DFT results

Task: estimate the rev-vdW-DF2 result for As in place of one N atom 2.1 Å below the TiN(100) surface.
Answer: vertical position of As above the clean surface's outermost atoms -1.96 Å, Δr(As) relative to the lattice site 0.19 Å, distance from the arsenic atom to its nearest titanium neighbor 2.29 Å, QTAIM charge of As -1.07 e and maximum atomic displacement d_max in the host 0.50 Å